Calculated properties

At the rev-vdW-DF2 level, the reaction H2* → 2 H* on Al-terminated Al3Ta(110) precovered with 6.5 I per nm² (1.4 nm² cell) (remark: the layer has a lower arrangement that the search missed; the layer rearranges into a higher form than its reference, and a lower one may exist; the saddle is mainly another motion than the bond's breaking) shows a H–H separation in the transition state of the bond undergoing scission of 0.79 Å, an imaginary frequency of the transition state (magnitude, rigid slab) of 309 cm⁻¹, a net Bader charge on the adsorbate in the activated complex of -0.09 e and a ZPE(TS) − ZPE(reactant state) of 0.03 eV. According to rev-vdW-DF2, the reaction H2* → 2 H* on Mo(110) precovered with 1.8 CH2CHCHCH2 per nm² (1.12 nm² cell) (remark: the layer has a lower arrangement that the search missed) has a H–H separation in the transition state of the bond undergoing scission of 1.08 Å, an imaginary frequency of the transition state (magnitude, rigid slab) of 836 cm⁻¹, a net Bader charge on the adsorbate in the activated complex of -0.35 e and a ZPE(TS) − ZPE(reactant state) of -0.08 eV.